{"compound": "fcc Rh", "system": "substitutional Fe (Fe_Rh), Fe doping level: 12.5%", "method": "AM05", "N(E) within ~0.4 eV of E_F [states/eV per atom]": 1.282, "spin polarization near E_F [%]": 11.15, "total magnetic moment per cell [μB]": 3.712, "maximum local spin moment [μB]": 2.960}
{"compound": "Ga2NP", "space_group": "Pmn2_1", "system": "(100)-oriented surface, t_film = 7.0 Å", "method": "r2SCAN", "calculated band gap E_g [eV]": 2.31}
{"compound": "gamma-InSe", "space_group": "R3m", "system": "atomically thin sheet, 2-layer-thick film", "method": "MS2", "calculated minimum direct band gap [eV]": 1.420, "lab value": "bulk InSe (rhombohedral, R3m): smallest direct gap 1.35 eV"}
{"compound": "TaAlO4", "space_group": "C2/m", "system": "(100)-oriented surface, t_film = 11.6 Å", "method": "PBEsol", "IP [eV]": 7.68}
{"compound": "Ga3InAs2Sb2", "space_group": "Amm2", "system": "neutral As-on-Sb antisite defect (As_Sb) (next to 4 Ga), 32-atom supercell", "method": "PBE", "mean radial displacement of the defect's first coordination shell (positive outward) [Å]": -0.121, "largest displacement magnitude among host-lattice atoms [Å]": 0.130}
{"compound": "Sn3GeTe3SSe4", "system": "sheet", "method": "r2SCAN", "remark": "doubtful", "N(E) within ~0.4 eV of E_F [states/eV per atom]": 0.319}
{"compound": "Ni2CoSi6", "space_group": "P-3m1", "system": "(11-20)-oriented surface, t_film = 5.7 Å", "method": "WC", "N(E) within ~0.2 eV of E_F [states/eV per atom]": 0.531}
{"compound": "CoFeMn", "space_group": "Fmm2", "system": "(100)-oriented surface, t_film = 4.1 Å", "method": "PBE", "net magnetic moment μ [Bohr magnetons per atom]": 2.82}
{"compound": "Ru3NiGeSi", "space_group": "Pmn2_1", "method": "MACE-MPA-0 (machine-learned potential)", "bulk elastic modulus [GPa]": 237}
{"compound": "KMgAs", "space_group": "P63mc", "system": "(11-20) surface, 4.5 Å film", "method": "HSE06@PBE", "calculated band gap E_g [eV]": 1.60}
{"compound": "Bi", "system": "(0001) film, about 8 Å thick, with Sn for the outermost Bi", "method": "PBE", "N(E) within ~0.2 eV of E_F [states/eV per atom]": 0.838}
{"compound": "SiGe", "space_group": "Pmma", "method": "PBE", "calculated minimum direct band gap [eV]": 0.615}
{"compound": "SnVSe3S", "system": "atomically thin sheet", "method": "PBEsol", "net magnetic moment μ [Bohr magnetons per atom]": 0.08}
{"compound": "HfZrO4", "space_group": "I41/a", "system": "(110) surface, 5.4 Å film", "method": "PBE", "remark": "doubtful: it includes the strain energy of another functional's geometry", "γ_surf [J/m^2]": 1.63}
{"compound": "Al3ScN4", "space_group": "Pm-3m", "method": "PET-MAD-S 1.6 (machine-learned potential)", "formation enthalpy [eV/atom]": -1.52}
{"compound": "In8Te2Se3S3", "space_group": "P3m1", "system": "Pb substituting for In (site 6 of 8), 4.17% Pb", "method": "PBEsol+D3(BJ)", "remark": "doubtful", "total magnetic moment per cell [μB]": 0.274, "maximum local spin moment [μB]": 0.042}
{"compound": "C54-TiSi2", "system": "(010)-oriented surface, t_film = 6.1 Å", "method": "LDA", "average nearest-neighbour interatomic distance [Å]": 2.487, "film thickness (nucleus to nucleus) [Å]": 5.117, "shortest interatomic distance [Å]": 2.458}
{"compound": "3R-MoS2", "space_group": "R3m", "system": "atomically thin sheet, 2-layer-thick film", "method": "HSE06@PBE", "calculated minimum direct band gap [eV]": 2.367}
{"compound": "D022 VAl3", "space_group": "I4/mmm", "system": "neutral Al-on-V antisite, 36-atom cell", "method": "PBE", "mean radial displacement of the defect's first coordination shell (positive outward) [Å]": 0.037, "largest displacement magnitude among host-lattice atoms [Å]": 0.065}
{"compound": "YCd4SbSO3", "space_group": "P4mm", "method": "PBE", "density [g/cm³]": 6.108, "average nearest-neighbour interatomic distance [Å]": 2.316, "lattice parameter a [Å]": 4.913, "unit-cell parameter c [Å]": 8.337, "average distance d_avg from O to the 4 nearest atoms [Å]": 2.371, "average distance d_avg from S to the 4 nearest atoms [Å]": 2.542}
{"compound": "fluorite-type NiSi2", "method": "PBEsol", "N(E) within ~0.2 eV of E_F [states/eV per atom]": 0.301, "average electron speed at the Fermi level [10⁵ m/s]": 6.803}
{"compound": "Cd2STe", "space_group": "R3m", "system": "(11-20)-oriented surface, t_film = 6.7 Å", "method": "PBE", "average nearest-neighbour interatomic distance [Å]": 2.596, "film thickness (nucleus to nucleus) [Å]": 5.111, "shortest interatomic distance [Å]": 2.492}
{"compound": "Pt2Si", "space_group": "I4/mmm", "system": "Pd substituting for Pt, 1 in 16", "method": "PBEsol", "lattice parameter a [Å]": 3.927, "unit-cell parameter c [Å]": 5.927, "avg. dopant–NN distance (10 neighbors) [Å]": 2.686, "volume change per atom [%]": -0.091}
{"compound": "B2 YRh", "space_group": "Pm-3m", "method": "PBE", "remark": "doubtful: it includes the strain energy of another functional's geometry", "formation enthalpy [eV/atom]": -0.82, "lab value": "formation enthalpy -152 kJ/mol (298 K, high temperature calorimetry)"}